First-principles data

A Ga atom (bonded to 4 O; 3.58 Å from the defect) at interstitial H (charge -1; as H on metal; nearest metals Zn at 1.7 Å, In at 1.9 Å, Zn at 2.9 Å, In at 2.9 Å and In at 3.4 Å) in amorphous InGaZnO4 of low density (5.53 g/cm³) was studied in LAK on r2SCAN geometries (remark: such values missed their lab check; a learned potential made the glass; usually not the lowest form at this charge), where its C_Q (e²qQ/h) of ⁷¹Ga equals 4.9 MHz.
Within HSE06 ΔSCF on r2SCAN+rVV10 geometries, a surface O atom (bonded to Si, and to Hf of the adsorbate; 0.2 Å below the adsorbate-free surface's top heavy atom; one of 2 alike) beside reacted HfF4 (split into F2Hf (on O) and 2 × F (on Si)) on dried amorphous SiO2, with strained, exposed Si and 1.4 free OH per nm² (coverage 0.69 per nm²) (remark: its lab check passed, but had no case like this; one small patch, and a learned potential made the glass; the surface is metastable, as it has a lower form; other products may be lower) is found to have an O 1s binding energy (referenced to the vacuum level of the adsorbate-free surface, calibrated to one measured line) of 537.18 eV and an O 1s binding energy shift relative to the substrate peak of -0.98 eV.
the Mo(N(CH3)2)4/purge/H2O/purge sequence for thermal ALD of Mo on Mo(110) (doses: 10 Pa for 2 s then 100 Pa for 10 s, with 5 s purges) was studied in a mean-field microkinetic model on rev-vdW-DF2 (worse than guessing on published processes) (remark: this model missed its lab check; the model has no sink for the precursor's carbon, so any that stays limits growth; saturation is unsure, as dense layers rebuild the surface; no growth of Mo, with solid MoO2 favoured; that may be false, as this functional puts deposition too far uphill; not yet steady), where its net growth per cycle (GPC) of Mo at 300 °C equals 0.0054 atoms/nm².
Within r2SCAN+rVV10, the reaction O-H* + PH3 → O-PH2* + H2 on amorphous HfO2 with 6.7 OH per nm² (1.19 nm² cell) (remark: one patch of a glass that a learned potential made) is found to have a length of the P-O bond created by the reaction, measured in the product of 1.60 Å.